DFT results

Calculations on a parallel bilayer of SnS2 on H-MoTe2 in AbA CaB stacking (sites lettered from the bottom, anions in capitals, strained to a common lattice) with rev-vdW-DF2 (remark: not checked against measurements; rough, as the gap is nearly or fully closed) yield a VBM energy with the top-side vacuum level set to zero of -5.398 eV and an E_C − E_vac,top of -5.393 eV.